Calculated properties

Formula; Symmetry; System; Functional; Be magnetic moment [μB]; Relaxation volume [Å³]; d_min(Be-Ta) [Å]
Ta; P42/mnm; Be on Ta's site, the lowest of the inequivalent sites; r²SCAN; 0; -9.3; 2.67